Simulation summary

Calculations on an In atom (neighbours O at 2.07, 2.14, 2.14, 2.18 and 2.22 Å; nearest metal Zn at 3.04 Å) in In-Ga-Zn oxide (amorphous, 1:3:6 metal atomic ratio) (non-defective cell, melt-quench realization 3) with DFT-r2SCAN (remark: not checked against measurements; a learned potential made the glass) yield an initial-state ΔBE(In 1s) vs. the In mean in the defect-free film of 0.23 eV.

Calculations on an In atom (bonded to 5 O; 3.73 Å from the defect) at interstitial H (charge -1; as H on metal; nearest metals Ga at 1.6 Å, In at 2.6 Å, Zn at 2.7 Å, In at 3.4 Å and Ga at 3.6 Å) in reduced-density amorphous InGaZnO₄ (ρ = 4.75 g cm⁻³) with DFT-r2SCAN (remark: not checked against measurements; a learned potential made the glass; usually not the lowest form at this charge; without the cell's charged background, about 0.2 eV higher per unit of positive charge; with the core hole its sign may differ) yield an initial-state ΔBE(In 1s) vs. the In mean in the defect-free film of 0.12 eV and an initial-state In 1s core-level binding energy shift relative to the same atom in the defect-free structure of -0.18 eV.

With DFT-r2SCAN, we obtain for an In atom (bonded to 6 O; 3.26 Å from the defect) at interstitial H (charge -1; as H on metal; nearest metals Ga at 1.8 Å, In at 1.8 Å, Zn at 2.9 Å, In at 3.0 Å and In at 3.3 Å) in In-Ga-Zn oxide (amorphous, 3:1:2 metal atomic ratio) (remark: not checked against measurements; a learned potential made the glass; usually not the lowest form at this charge; without the cell's charged background, about 0.2 eV higher per unit of positive charge; with the core hole its sign may differ) an initial-state ΔBE(In 1s) vs. the In mean in the defect-free film of -0.30 eV and an initial-state In 1s core-level binding energy shift relative to the same atom in the defect-free structure of -0.01 eV.

With DFT-r2SCAN, we obtain for an In atom (bonded to 6 O; 2.64 Å from the defect) at interstitial H (charge +1; as a hydroxyl; nearest metals Zn at 2.5 Å, Zn at 2.6 Å, In at 2.6 Å, In at 2.6 Å and Zn at 2.8 Å) in amorphous In-Zn oxide (In:Zn = 1:2) (remark: not checked against measurements; a learned potential made the glass; without the cell's charged background, about 0.2 eV higher per unit of positive charge; with the core hole its sign may differ) an initial-state ΔBE(In 1s) vs. the In mean in the defect-free film of 0.06 eV and an initial-state In 1s core-level binding energy shift relative to the same atom in the defect-free structure of 0.20 eV.

With DFT-r2SCAN, we obtain for an In atom (bonded to 6 O; 3.44 Å from the defect) at interstitial H (charge -1; as a hydroxyl; nearest metals Zn at 2.3 Å, Ga at 2.5 Å, In at 2.5 Å, Zn at 2.7 Å and Ga at 2.8 Å) in In-Ga-Zn oxide (amorphous, 4:1:1 metal atomic ratio) (remark: not checked against measurements; a learned potential made the glass; it may ionize in a larger cell; metals trap two of the electrons, and in HSE06 such forms are almost never as stable as charge +1; without the cell's charged background, about 0.2 eV higher per unit of positive charge; with the core hole its sign may differ) an initial-state ΔBE(In 1s) vs. the In mean in the defect-free film of -0.14 eV and an initial-state In 1s core-level binding energy shift relative to the same atom in the defect-free structure of 0.13 eV.

Calculations on an In atom (bonded to 6 O; 3.91 Å from the defect) at interstitial H (charge -1; as H on metal; nearest metals Zn at 1.6 Å, Zn at 1.9 Å, Zn at 2.6 Å, Ga at 2.8 Å and Zn at 3.2 Å) in In-Ga-Zn oxide (amorphous, 1:1:2 metal atomic ratio) with DFT-r2SCAN (remark: not checked against measurements; a learned potential made the glass; usually not the lowest form at this charge; without the cell's charged background, about 0.2 eV higher per unit of positive charge; with the core hole its sign may differ) yield an initial-state ΔBE(In 1s) vs. the In mean in the defect-free film of 0.11 eV and an initial-state In 1s core-level binding energy shift relative to the same atom in the defect-free structure of -0.18 eV.

Calculations on an In atom (with a share of the trapped electrons; neighbours O at 2.11, 2.21, 2.30 and 2.38 Å; nearest metal Zn at 2.86 Å; 1.42 Å from the defect) at an O vacancy holding one H (charge -1; as H on metal; the missing O was bonded to 1 In and 3 Zn; nearest metals In at 1.4 Å, Zn at 1.8 Å, Zn at 2.1 Å, Zn at 2.7 Å and Zn at 3.3 Å) in In-Zn-O in the amorphous phase (In:Zn at. ratio 1:3) with DFT-r2SCAN (remark: not checked against measurements; a learned potential made the glass; it may ionize in a larger cell; metals trap two of the electrons, and in HSE06 such forms are almost never as stable as charge +1; without the cell's charged background, about 0.2 eV higher per unit of positive charge; with the core hole its sign may differ) yield an initial-state ΔBE(In 1s) vs. the In mean in the defect-free film of 0.09 eV and an initial-state In 1s core-level binding energy shift relative to the same atom in the defect-free structure of 0.10 eV.

Calculations on an In atom (bonded to 6 O; to 5 O without the defect; 3.92 Å from the defect) at interstitial H (charge -1; as H on metal; nearest metals Ga at 1.5 Å, In at 2.3 Å, In at 2.5 Å, In at 3.3 Å and Ga at 3.4 Å) in amorphous In-Ga oxide (In:Ga = 3:1) with DFT-r2SCAN (remark: not checked against measurements; a learned potential made the glass; usually not the lowest form at this charge; includes a lasting rearrangement of the glass; without the cell's charged background, about 0.2 eV higher per unit of positive charge; with the core hole its sign may differ) yield an initial-state ΔBE(In 1s) vs. the In mean in the defect-free film of -0.09 eV and an initial-state In 1s core-level binding energy shift relative to the same atom in the defect-free structure of -0.14 eV.

With DFT-r2SCAN, we obtain for an In atom (bonded to 6 O; 3.98 Å from the defect) at an O vacancy (charge 0; the missing O was bonded to 1 In, 1 Ga and 2 Zn; nearest metals Zn at 1.5 Å, Ga at 1.7 Å, In at 1.9 Å, Zn at 2.6 Å and Zn at 3.6 Å) in amorphous In-Ga-Zn oxide (In:Ga:Zn = 2:1:2) (remark: not checked against measurements; a learned potential made the glass; with the core hole its sign may differ) an initial-state ΔBE(In 1s) vs. the In mean in the defect-free film of -0.62 eV and an initial-state In 1s core-level binding energy shift relative to the same atom in the defect-free structure of -0.03 eV.

Calculations on an In atom (bonded to 6 O; 3.46 Å from the defect) at interstitial H (charge +1; as a hydroxyl; nearest metals In at 2.7 Å, In at 2.8 Å, In at 3.1 Å, In at 3.2 Å and In at 3.2 Å) in In₂O₃ (amorphous) with DFT-r2SCAN (remark: not checked against measurements; a learned potential made the glass; includes a lasting rearrangement of the glass; without the cell's charged background, about 0.2 eV higher per unit of positive charge; with the core hole its sign may differ) yield an initial-state ΔBE(In 1s) vs. the In mean in the defect-free film of 0.12 eV and an initial-state In 1s core-level binding energy shift relative to the same atom in the defect-free structure of 0.04 eV.

Calculations on an In atom (bonded to 5 O; 2.56 Å from the defect) at interstitial H (charge +1; as a hydroxyl; nearest metals Zn at 2.4 Å, Zn at 2.5 Å, In at 2.6 Å, Ga at 2.6 Å and In at 2.7 Å) in In-Ga-Zn oxide (amorphous, 1:3:2 metal atomic ratio) with DFT-r2SCAN (remark: not checked against measurements; a learned potential made the glass; without the cell's charged background, about 0.2 eV higher per unit of positive charge; with the core hole its sign may differ) yield an initial-state ΔBE(In 1s) vs. the In mean in the defect-free film of 0.28 eV and an initial-state In 1s core-level binding energy shift relative to the same atom in the defect-free structure of 0.20 eV.

Calculations on an In atom (bonded to 6 O; 3.53 Å from the defect) at interstitial H (charge -1; as a hydroxyl; nearest metals Ga at 2.4 Å, Zn at 2.5 Å, Ga at 2.8 Å, Ga at 2.9 Å and In at 3.0 Å) in amorphous In-Ga-Zn oxide (In:Ga:Zn = 4:2:3) with DFT-r2SCAN (remark: not checked against measurements; a learned potential made the glass; it may ionize in a larger cell; metals trap two of the electrons, and in HSE06 such forms are almost never as stable as charge +1; includes a lasting rearrangement of the glass; without the cell's charged background, about 0.2 eV higher per unit of positive charge; with the core hole its sign may differ) yield an initial-state ΔBE(In 1s) vs. the In mean in the defect-free film of 0.25 eV and an initial-state In 1s core-level binding energy shift relative to the same atom in the defect-free structure of -0.01 eV.

Calculations on an In atom (bonded to 5 O; to 6 O without the defect; 3.44 Å from the defect) at an O vacancy (charge +2; the missing O was bonded to 1 In, 1 Ga and 1 Zn; nearest metals Zn at 2.4 Å, Ga at 2.7 Å, In at 2.8 Å, Zn at 3.2 Å and Zn at 3.3 Å) in In-Ga-Zn oxide (amorphous, 5:1:6 metal atomic ratio) with DFT-r2SCAN (remark: not checked against measurements; a learned potential made the glass; without the cell's charged background, about 0.2 eV higher per unit of positive charge; with the core hole its sign may differ) yield an initial-state ΔBE(In 1s) vs. the In mean in the defect-free film of -0.17 eV and an initial-state In 1s core-level binding energy shift relative to the same atom in the defect-free structure of -0.18 eV.

With DFT-r2SCAN, we obtain for an In atom (bonded to 5 O and 1 H; to 6 O without the defect; 2.06 Å from the defect) at an O vacancy holding one H (charge +1; as H on metal; the missing O was bonded to 3 In; nearest metals In at 1.8 Å, In at 2.2 Å, In at 2.3 Å, In at 3.2 Å and In at 3.6 Å) in In-Ga-Zn oxide (amorphous, 10:1:1 metal atomic ratio) (remark: not checked against measurements; a learned potential made the glass; without the cell's charged background, about 0.2 eV higher per unit of positive charge; with the core hole its sign may differ) an initial-state ΔBE(In 1s) vs. the In mean in the defect-free film of 0.51 eV and an initial-state In 1s core-level binding energy shift relative to the same atom in the defect-free structure of 0.57 eV.

Calculations on an In atom (bonded to 5 O; 2.68 Å from the defect) at interstitial H (charge -1; as H on metal; nearest metals In at 1.8 Å, In at 2.6 Å, In at 2.7 Å, In at 3.0 Å and In at 3.1 Å) in amorphous In-Zn oxide (In:Zn = 5:1) with DFT-r2SCAN (remark: not checked against measurements; a learned potential made the glass; usually not the lowest form at this charge; without the cell's charged background, about 0.2 eV higher per unit of positive charge; with the core hole its sign may differ) yield an initial-state ΔBE(In 1s) vs. the In mean in the defect-free film of 0.37 eV and an initial-state In 1s core-level binding energy shift relative to the same atom in the defect-free structure of -0.15 eV.

Calculations on an In atom (with a share of the trapped electrons; neighbours O at 2.17, 2.21, 2.30, 2.34 and 2.39 Å; nearest metal Zn at 3.11 Å; 2.78 Å from the defect) at interstitial H (charge -1; as a hydroxyl; nearest metals Zn at 2.4 Å, In at 2.6 Å, In at 2.7 Å, In at 2.7 Å and In at 2.8 Å) in amorphous In-Ga-Zn oxide (In:Ga:Zn = 5:1:3) with DFT-r2SCAN (remark: not checked against measurements; a learned potential made the glass; it may ionize in a larger cell; metals trap two of the electrons, and in HSE06 such forms are almost never as stable as charge +1; without the cell's charged background, about 0.2 eV higher per unit of positive charge; with the core hole its sign may differ) yield an initial-state ΔBE(In 1s) vs. the In mean in the defect-free film of 0.62 eV and an initial-state In 1s core-level binding energy shift relative to the same atom in the defect-free structure of 0.33 eV.

With DFT-r2SCAN, we obtain for an In atom (bonded to 6 O; to 5 O without the defect; 3.24 Å from the defect) at interstitial H (charge -1; as a hydroxyl; nearest metals In at 2.5 Å, In at 2.7 Å, Ga at 2.8 Å, In at 2.8 Å and In at 2.9 Å) in amorphous In-Ga-Zn oxide (In:Ga:Zn = 2:2:1) (remark: not checked against measurements; a learned potential made the glass; metals trap two of the electrons, and in HSE06 such forms are almost never as stable as charge +1; without the cell's charged background, about 0.2 eV higher per unit of positive charge; with the core hole its sign may differ) an initial-state ΔBE(In 1s) vs. the In mean in the defect-free film of 0.03 eV and an initial-state In 1s core-level binding energy shift relative to the same atom in the defect-free structure of -0.44 eV.

Calculations on an In atom (bonded to 6 O; 3.33 Å from the defect) at an O vacancy holding one H (charge -1; as H on metal; the missing O was bonded to 1 In, 1 Ga and 1 Zn; nearest metals Ga at 2.0 Å, In at 2.1 Å, Zn at 2.4 Å, In at 3.2 Å and Zn at 3.5 Å) in In-Ga-Zn oxide (amorphous, 1:1:4 metal atomic ratio) with DFT-r2SCAN (remark: not checked against measurements; a learned potential made the glass; it may ionize in a larger cell; metals trap two of the electrons, and in HSE06 such forms are almost never as stable as charge +1; without the cell's charged background, about 0.2 eV higher per unit of positive charge; with the core hole its sign may differ) yield an initial-state ΔBE(In 1s) vs. the In mean in the defect-free film of -0.05 eV and an initial-state In 1s core-level binding energy shift relative to the same atom in the defect-free structure of 0.07 eV.